First-principles data

crystal & case & functional & remark & binding energy (positive if bound) relative to interstitial H 8.6 Å into the Si0.25Ge0.75 (Fermi level at the VBM of Si0.25Ge0.75) [eV] & binding energy (positive if bound) relative to interstitial H 8.6 Å into the Si0.25Ge0.75 (Fermi level at mid-gap of Si0.25Ge0.75) [eV] & binding energy (positive if bound) relative to interstitial H 8.6 Å into the Si0.25Ge0.75 (Fermi level at the CBM of Si0.25Ge0.75) [eV] \\
\hline
a Ge dangling bond (backed by two Ge and one Si) with added H near the interface of SiO2 on relaxed Si0.25Ge0.75(001) & 0.5 Å into the Si0.25Ge0.75 from interface 2 & DFT (r2SCAN) & one site in one model; a lower structure may be missing; the same calculation in HSE06 missed its lab check & 2.16 & 2.15 & 1.68 \\